Simulation summary

[PBEsol ΔSCF on r2SCAN+rVV10 geometries] bare TiN (100) substrate, surface Ti atom (bonded to 5 N, and to C of the adsorbate; 0.1 Å below the adsorbate-free surface's top heavy atom) beside intact adsorbed AlMe2Cl, coverage 0.86 × 10¹⁴ cm⁻² (remark: its lab check passed, but had no case like this; its calibration, in a metal, may not carry over): binding energy of the Ti 2p3/2 photoemission line (zero at the Fermi level, calibrated using one measured line) = 454.80 eV
[RPBE ΔSCF on r2SCAN+rVV10 geometries] pristine C54 TiSi₂(001), surface Ti atom (bonded to 8 Si, and to Cl of the adsorbate; level with the adsorbate-free surface's top heavy atom; one of 3 alike) beside intact adsorbed Si2Cl6, coverage 0.64 × 10¹⁴ cm⁻² (remark: its lab check passed, but had no case like this; the thin slab distorts; the surface is metastable, as it has a lower form; partly dissociated, with a bond stretched by over 18%; its calibration, in a metal, may not carry over; at best metastable, as a reacted form is lower; a bond of the surface opens): binding energy of the Ti 2p3/2 photoemission line (zero at the Fermi level, calibrated using one measured line) = 453.93 eV
[LAK ΔSCF on r2SCAN geometries] monoclinic HfO₂(010) sandwiched between TiN(001) electrodes with an excess of 3.7 O atoms/nm², Ti atom (bonded to 1 C at 1.88 Å and 5 N at 2.10 to 2.44 Å; bonded to the added C; 0.3 Å outside the electrode's outer plane) at C on O's site (2.2 Å into the monoclinic HfO2(010) from the electrode's outer plane) in a stack (remark: atoms' shifts narrowly missed their lab check; one small model of the interface): titanium 2p3/2 photoelectron binding energy Eb below the Fermi level, calibrated to one experimental reference line = 455.23 eV, ΔBE of Ti 2p (reference: mean line inside the electrode, defect absent) = 0.40 eV
[HSE06 ΔSCF on r2SCAN+rVV10 geometries] clean anatase TiO₂(101), surface Ti atom (bonded to 5 O, and to Cl of the adsorbate; 0.5 Å below the adsorbate-free surface's top heavy atom; one of 3 alike) beside the adsorbed product of the step HfCl3* → HfCl2* + Cl* (earlier: HfCl4 dissociates at its bond to Cl), coverage 0.86 × 10¹⁴ cm⁻² (remark: its lab check passed, but had no case like this; its calibration, in a metal, may not carry over; the product may have lower forms; less sure for a transition metal in a compound): Ti 2p3/2 BE (vs. E_vac of the adsorbate-free surface, one-point calibration to experiment) = 463.33 eV
[PBEsol ΔSCF on r2SCAN geometries] amorphous HfO₂ sandwiched between Ti₃AlC(001) electrodes, Ti atom (bonded to 1 O at 1.99 Å, 1 C at 2.08 Å, 3 Al at 2.97 to 3.18 Å and 2 Hf at 2.99 to 3.16 Å; in the electrode's outer plane) in a stack (remark: atoms' shifts narrowly missed their lab check; one small model of the interface; the stack's own moments are left out): titanium 2p3/2 photoelectron binding energy Eb below the Fermi level, calibrated to one experimental reference line = 454.85 eV, Ti 2p BE shift vs. the electrode-interior average = 0.23 eV, initial-state component of the titanium 2p chemical shift from the mean peak position inside the electrode = 0.37 eV, final-state contribution to the Ti 2p core-level shift relative to the mean line inside the electrode = -0.14 eV